[WF7]⁻(aq), capped octahedral, singlet; B3LYP-D4/C-PCM with no outer waters; d_min(W–F): 1.898 Å; longest bonded W–F distance: 1.918 Å